In₂PSb (P-4m2, No. 115) (P-4m2 configuration, 33% heteroatomic pairs) was studied in DFT-LDA, where its theoretical electronic band gap equals 0.00 eV.